First-principles data

compound  space group  theory  result
In5MgSc2  Pbam  DFT-r2SCAN  mean Bader basin volume V_Bader of Sc 13.3 Å^3; mean Bader basin volume V_Bader of Mg 7.5 Å^3; mean Bader basin volume V_Bader of In 28.6 Å^3
MoTiSr2O6  C2/m  r²SCAN+U  3d orbital population per Ti atom (occupied states) 2.0; occupied Ti 3d band center relative to the valence band maximum -4.58 eV; 4d orbital population per Mo atom (occupied states) 3.8; occupied Mo 4d band center relative to the valence band maximum -4.08 eV; 2p orbital population per O atom (occupied states) 5.1; occupied O 2p band center relative to the valence band maximum -3.71 eV
LaLiRb2Cl6  Fm-3m  DFT-HSE06  theoretical direct gap E_g^dir 6.38 eV; theoretical band gap including spin-orbit coupling 6.31 eV
Pb2TmSbO6  C2/c  DFT-r2SCAN  cell volume per atom 14 A^3/atom